When diffusion of the pair of substitutional S and a vacancy on Al sites along the Σ5 (310)[001] symmetric tilt grain boundary in CsCl-type RuAl is calculated with DFT-PBEsol (remark: not checked against measurements; the defect's lowest form includes an antisite, and might come apart; not relaxed in its magnetic state), the defect segregation energy, E_seg, from the RuAl bulk to the boundary (negative for attraction) is -2.30 eV.